| formula | space group | method | result |
|---|---|---|---|
| MgCu4Zn2 | I4/mmm | r2SCAN meta-GGA | mean Bader basin volume (Mg) 6.1 Å³; mean Bader basin volume (Cu) 15.6 Å³; mean Bader basin volume (Zn) 13.0 Å³ |
| SrCa2ZnSe4 | Cmcm | r²SCAN+rVV10 | electron mass (along a) 0.20 m_e; electron mass (along b) 0.79 m_e; electron mass (along c) 0.87 m_e |
| YSc2Ni4Ge4 | Immm | r2SCAN meta-GGA | mean interband ε2 from 800 to 2500 nm 21 |
| C10H22N2O | C2/c | r²SCAN+rVV10 | mean Bader charge (C) 0.15 e; mean Bader charge (H) 0.09 e; mean Bader charge (O) -1.28 e; mean Bader charge (N) -1.12 e |
| NiIr5 | Pmmn | r2SCAN meta-GGA | electrons per atom (filled shells, Ni 3d) 8.8; band centre from the Fermi level (filled shells, Ni 3d) -2.17 eV; electrons per atom (filled shells, Ir 5d) 7.8; band centre from the Fermi level (filled shells, Ir 5d) -4.00 eV |
| SrPt2O4 | I41/a | r2SCAN meta-GGA | interband ε2 (3 eV) 1.4; interband ε2 (5 eV) 4.6 |
| Ag4ClF3 | Pmmn | r²SCAN + spin-orbit coupling | valence spin splitting 0.00 meV; valence spin splitting coefficient α 0.00 eV Å; conduction spin splitting 0.00 meV; conduction spin splitting coefficient α 0.00 eV Å |
| Zr3RhGa3Ge2 | P-62m | r2SCAN meta-GGA | permittivity at 633 nm (ε1) 5.3; permittivity at 633 nm (ε2) 23 |